An O atom (bonded to 2 Ga and 2 Zn; 2.84 Å from the defect) at an O vacancy (charge 0; the missing O was bonded to 1 Ga and 2 Zn; nearest metals Ga at 1.5 Å, Zn at 1.6 Å, Zn at 1.8 Å, Zn at 2.9 Å and Zn at 3.8 Å) in amorphous Ga-Zn mixed oxide with a molar Ga-to-Zn ratio of 1:1 was studied in LAK on r2SCAN geometries (remark: such values missed their lab check; a learned potential made the glass), where its C_Q (e²qQ/h) of ¹⁷O equals 2.88 MHz.
An O atom (bonded to 4 Ga at 1.85 to 2.25 Å) in amorphous Ga-Zn mixed oxide with a molar Ga-to-Zn ratio of 2:1 (pristine, quenched model 4) was studied in LAK on r2SCAN geometries (remark: such values missed their lab check; a learned potential made the glass; the sign means little, as η is near 1), where its C_Q (e²qQ/h) of ¹⁷O equals -2.31 MHz.
An O atom (bonded to 1 In and 3 Zn; 3.21 Å from the defect) at an O vacancy holding one H (charge +1; as H on metal; the missing O was bonded to 3 In and 1 Zn; nearest metals In at 2.1 Å, In at 2.2 Å, In at 2.6 Å, Zn at 3.3 Å and In at 3.4 Å) in amorphous In-Zn oxide (In:Zn = 5:1) was studied in r²SCAN (remark: such values missed their lab check; a learned potential made the glass), where its C_Q (e²qQ/h) of ¹⁷O equals 3.04 MHz and its EFG asymmetry parameter η equals 0.74.
Within r²SCAN, an O atom (bonded to 2 In, 1 Ga and 1 Zn; 2.99 Å from the defect) at an O vacancy holding one H (charge -1; as H on metal; the missing O was bonded to 1 In, 1 Ga and 2 Zn; nearest metals In at 2.0 Å, Zn at 2.0 Å, Zn at 2.1 Å, Ga at 2.2 Å and Zn at 3.4 Å) in amorphous In-Ga-Zn oxide (In:Ga:Zn = 1:1:2) (remark: such values missed their lab check; a learned potential made the glass; metals trap two of the electrons, and in HSE06 such forms are almost never as stable as charge +1) is found to have a C_Q (e²qQ/h) of ¹⁷O of -1.90 MHz and an EFG asymmetry parameter η of 0.29.
An O atom (bonded to 2 In and 2 Zn; 3.86 Å from the defect) at interstitial H (charge -1; as a hydroxyl; nearest metals Zn at 2.4 Å, Ga at 2.4 Å, Zn at 2.4 Å, Zn at 2.7 Å and Ga at 3.1 Å) in In-Ga-Zn oxide (amorphous, 2:1:3 metal atomic ratio) was studied in HSE06 on r2SCAN geometries (remark: such values missed their lab check; a learned potential made the glass; it may ionize in a larger cell; metals trap two of the electrons, and in HSE06 such forms are almost never as stable as charge +1), where its C_Q (e²qQ/h) of ¹⁷O equals 2.78 MHz.
An O atom (bonded to 1 Ga and 2 Zn; 3.18 Å from the defect) at interstitial H (charge -1; as H on metal; nearest metals Zn at 1.6 Å, Zn at 2.0 Å, Zn at 2.7 Å, Zn at 2.9 Å and Zn at 3.0 Å) in amorphous Ga-Zn mixed oxide with a molar Ga-to-Zn ratio of 1:2 was studied in r²SCAN (remark: such values missed their lab check; a learned potential made the glass; usually not the lowest form at this charge; includes a lasting rearrangement of the glass), where its C_Q (e²qQ/h) of ¹⁷O equals 4.16 MHz and its EFG asymmetry parameter η equals 0.17.
An O atom (bonded to 3 In; 2.92 Å from the defect) at interstitial H (charge -1; as a hydroxyl; nearest metals Zn at 2.4 Å, In at 2.5 Å, Zn at 2.6 Å, In at 2.8 Å and In at 3.1 Å) in amorphous In-Zn mixed oxide with a molar In-to-Zn ratio of 2:1 was studied in r²SCAN (remark: such values missed their lab check; a learned potential made the glass; metals trap two of the electrons, and in HSE06 such forms are almost never as stable as charge +1; includes a lasting rearrangement of the glass; the sign means little, as η is near 1), where its C_Q (e²qQ/h) of ¹⁷O equals 3.64 MHz and its EFG asymmetry parameter η equals 0.96.
An O atom (bonded to 1 In and 2 Ga; 3.27 Å from the defect) at an O vacancy with one H 2.6 Å away (charge -1; as H on metal; the missing O was bonded to 3 In; the metals nearest to the vacant site are In at 1.5 Å, In at 2.0 Å, In at 2.3 Å, Ga at 3.1 Å and Zn at 3.2 Å) in amorphous In-Ga-Zn oxide (In:Ga:Zn = 2:3:1) was studied in r²SCAN (remark: such values missed their lab check; a learned potential made the glass; metals trap two of the electrons, and in HSE06 such forms are almost never as stable as charge +1), where its C_Q (e²qQ/h) of ¹⁷O equals 4.55 MHz and its EFG asymmetry parameter η equals 0.61.
An O atom (bonded to 1 In, 1 Ga and 1 Zn; 3.94 Å from the defect) at an O vacancy (charge +2; the missing O was bonded to 1 In and 2 Ga; nearest metals Ga at 1.7 Å, Ga at 2.2 Å, In at 2.3 Å, Zn at 3.1 Å and In at 3.3 Å) in In-Ga-Zn oxide (amorphous, 2:1:1 metal atomic ratio) was studied in HSE06 on r2SCAN geometries (remark: such values missed their lab check; a learned potential made the glass; includes a lasting rearrangement of the glass), where its C_Q (e²qQ/h) of ¹⁷O equals 6.16 MHz.
Within r²SCAN, an O atom (bonded to 2 Ga and 2 Zn; 2.89 Å from the defect) at an O vacancy with one H 3.9 Å away (charge -1; as H on metal; the missing O was bonded to 2 Ga and 1 Zn; the metals nearest to the vacant site are Ga at 1.3 Å, Ga at 2.1 Å, In at 2.1 Å, Ga at 3.3 Å and Ga at 3.4 Å) in In-Ga-Zn oxide (amorphous, 1:2:1 metal atomic ratio) (remark: such values missed their lab check; a learned potential made the glass; metals trap two of the electrons, and in HSE06 such forms are almost never as stable as charge +1; the sign means little, as η is near 1) is found to have a C_Q (e²qQ/h) of ¹⁷O of 2.68 MHz and an EFG asymmetry parameter η of 0.91.
An O atom (bonded to 2 In and 1 Ga; to 3 In and 1 Ga without the defect; 2.12 Å from the defect) at an O vacancy (charge +2; the missing O was bonded to 2 In, 1 Ga and 1 Zn; nearest metals In at 2.4 Å, In at 2.5 Å, Ga at 2.6 Å, Zn at 2.9 Å and Zn at 3.0 Å) in amorphous In-Ga-Zn oxide (In:Ga:Zn = 3:2:1) was studied in LAK on r2SCAN geometries (remark: such values missed their lab check; a learned potential made the glass), where its C_Q (e²qQ/h) of ¹⁷O equals 5.17 MHz.
Within r²SCAN, an O atom (bonded to 3 Ga; 2.58 Å from the defect) at interstitial H (charge -1; as H on metal; nearest metals Ga at 1.6 Å, Ga at 1.7 Å, Ga at 2.7 Å, Ga at 3.1 Å and Ga at 3.1 Å) in amorphous In-Ga mixed oxide with a molar In-to-Ga ratio of 1:5 (remark: such values missed their lab check; a learned potential made the glass; usually not the lowest form at this charge) is found to have a C_Q (e²qQ/h) of ¹⁷O of 4.22 MHz and an EFG asymmetry parameter η of 0.52.
An O atom (bonded to 2 In and 2 Zn; 2.01 Å from the defect) at an O vacancy holding two H (charge +2; as one H on metal and a hydroxyl; the missing O was bonded to 3 In and 1 Zn; nearest metals Zn at 1.7 Å, In at 2.0 Å, In at 2.6 Å, In at 3.0 Å and In at 3.6 Å) in amorphous In-Zn mixed oxide with a molar In-to-Zn ratio of 1:3 was studied in LAK on r2SCAN geometries (remark: such values missed their lab check; a learned potential made the glass), where its C_Q (e²qQ/h) of ¹⁷O equals -3.34 MHz.
An O atom (bonded to 3 In and 1 Ga; 3.55 Å from the defect) at interstitial H (charge +1; as a hydroxyl; nearest metals Ga at 2.3 Å, In at 2.7 Å, Ga at 3.1 Å, In at 3.3 Å and Ga at 3.3 Å) in amorphous In-Ga mixed oxide with a molar In-to-Ga ratio of 1:2 was studied in HSE06 on r2SCAN geometries (remark: such values missed their lab check; a learned potential made the glass), where its C_Q (e²qQ/h) of ¹⁷O equals -2.84 MHz.
Within HSE06 on r2SCAN geometries, an O atom (bonded to 3 Ga; 2.85 Å from the defect) at an O vacancy (charge +2; the missing O was bonded to 3 Ga; nearest metals Ga at 2.4 Å, Ga at 2.8 Å, Ga at 2.9 Å, Ga at 3.2 Å and Ga at 3.3 Å) in In-Ga-Zn oxide (amorphous, 1:4:1 metal atomic ratio) (remark: such values missed their lab check; a learned potential made the glass; includes a lasting rearrangement of the glass) is found to have a C_Q (e²qQ/h) of ¹⁷O of 4.87 MHz.
An O atom (bonded to 3 Ga at 1.84 to 2.04 Å) (the higher in coupling of 2 such) in amorphous Ga<sub>2</sub>O<sub>3</sub> (pristine, quenched model 7) was studied in r2SCAN with semicore states (remark: such values missed their lab check; a learned potential made the glass), where its C_Q (e²qQ/h) of ¹⁷O equals 6.86 MHz.